Calculated properties

Compound, Symmetry, Case, Theory, Electronic density of states near the Fermi level (within about 0.2 eV) [states/eV per atom]
GaNi2La, R-3m, "(11-20) slab, 12.4 Å thick film", MS-B86bl, 0.692